{"formula": "MgZn3Se2Te2", "sg": "Cm", "xc": "DFT-LDA", "remark": "doubtful: it includes the strain energy of another functional's geometry", "formation energy [eV per atom]": -0.59}
{"formula": "BaPdBiSb", "sg": "P21/m", "xc": "r2SCAN meta-GGA", "density of states within about 0.4 eV of the Fermi level [states/eV per atom]": 0.382}
{"formula": "PdAg2GaF6", "sg": "P-1", "case": "(110) surface, film thickness 12.9 Å", "xc": "HSE12s", "remark": "doubtful: it includes the strain energy of another functional's geometry", "surface energy [J/m²]": -0.03}
{"formula": "Sc8Ag4ZnCd3", "sg": "Fmm2", "xc": "r2SCAN meta-GGA", "density [g/cm³]": 6.038, "mean distance to the nearest neighbour [Å]": 2.952, "lattice constant a [Å]": 6.907, "lattice constant b [Å]": 9.769, "lattice constant c [Å]": 19.46, "mean distance from Zn to its 14 nearest neighbours [Å]": 3.185}
{"formula": "Mg6Y2Zr", "sg": "P6/mmm", "case": "(11-20) surface, 8.9 Å film", "xc": "HSE12s", "work function [eV]": 3.73}
{"formula": "Mn3Ga2Al", "sg": "Cmmm", "case": "(100) surface, film thickness 7.6 Å", "xc": "r2SCAN meta-GGA", "remark": "doubtful", "density of states within about 0.2 eV of the Fermi level [states/eV per atom]": 0.567, "spin polarisation near the Fermi level [%]": -26.28}
{"formula": "MgZn7O8", "sg": "I-42m", "case": "P-on-O substitution (PO) (next to 4 Zn), site fraction 1/16", "xc": "r2SCAN meta-GGA", "remark": "doubtful", "net spin moment of the cell [μB]": 0.333, "largest spin moment on one atom [μB]": 0.108}
{"formula": "MgCdGe2P4", "sg": "I-4", "case": "Ag substituting for Cd, 1 in 5", "xc": "HSE06 hybrid DFT", "remark": "doubtful: it includes the strain energy of another functional's geometry", "substitution energy [eV]": 1.43}
{"formula": "Hf2TiTaS2Te5Se", "sg": "Pm", "xc": "r2SCAN+D3(BJ)", "mean distance from Hf to its nearest neighbour [Å]": 2.532, "mean distance from Ti to its nearest neighbour [Å]": 2.428}
{"formula": "Ti3FeIr2", "sg": "P4/mmm", "case": "(101) surface, 5.6 Å film", "xc": "DFT (PBEsol)", "remark": "doubtful", "density of states within about 0.2 eV of the Fermi level [states/eV per atom]": 0.662}
{"formula": "CrCu8", "sg": "I4/mmm", "case": "(001) surface, 5.4 Å film", "xc": "HSEsol", "magnetic moment [μB per atom]": 0.52}
{"formula": "LiO", "sg": "Pnma", "case": "(001) surface, film thickness 6.2 Å", "xc": "r2SCAN+rVV10", "electron affinity [eV]": 1.87}